When HfPtIn (P-62c) is calculated with r²SCAN, the formation energy is -0.86 eV per atom.

We ran r²SCAN+rVV10 on Li<sub>2</sub>TlInTe<sub>4</sub> (I-4) and found that its formation energy is -0.63 eV per atom.

We ran r²SCAN on Na4CdH6 (Cc) and found that its formation energy is -0.17 eV per atom.

When C<sub>8</sub>H<sub>16</sub>BaN<sub>4</sub>O<sub>9</sub>S<sub>2</sub> (P-1) is calculated with r²SCAN+rVV10, the formation energy is -0.79 eV per atom.

When C<sub>2</sub>H<sub>5</sub>F<sub>6</sub>N<sub>2</sub>Sb (P2<sub>1</sub>/c) is calculated with r²SCAN+rVV10, the formation energy is -1.27 eV per atom.

We ran r²SCAN on InSn2 (C2/m) and found that its formation energy is 0.16 eV per atom.

When Mn<sub>2</sub>RhS<sub>4</sub> (P4<sub>1</sub>22) is calculated with r²SCAN, the formation energy is -0.85 eV per atom.

When Ba<sub>2</sub>Zn<sub>4</sub>Ge<sub>3</sub>Si (P-4m2) is calculated with r²SCAN, the formation energy is -0.40 eV per atom.

We ran r²SCAN on CaPt<sub>5</sub>P (P4/mmm) and found that its formation energy is -0.65 eV per atom.

We ran r²SCAN+U on CeAmV<sub>2</sub>O<sub>8</sub> (I-4m2) and found that its formation energy is -3.07 eV per atom.

We ran r²SCAN on Mn<sub>11</sub>Pd<sub>21</sub> (P4/mmm) and found that its formation energy is -0.44 eV per atom.

We ran r²SCAN on ZrPd12Au6 (R-3) and found that its formation energy is -0.27 eV per atom.

We ran r²SCAN on Ba2Pd3AuGa4 (P-4m2) and found that its formation energy is -0.67 eV per atom.

We ran r²SCAN+rVV10 on CaSO<sub>4</sub>·2H<sub>2</sub>O (C2/c) and found that its formation energy is -1.74 eV per atom. Measurements on it find a formation enthalpy of -2022.6 kJ/mol for CaSO4(H2O)2 (selenite (gypsum), single crystal, 298 K).

We ran r²SCAN+rVV10 on Al<sub>3</sub>AsTe<sub>3</sub> (Cm) and found that its formation energy is -0.53 eV per atom.

When KAuSe3 (C2/c) is calculated with r²SCAN+rVV10, the formation energy is -0.50 eV per atom.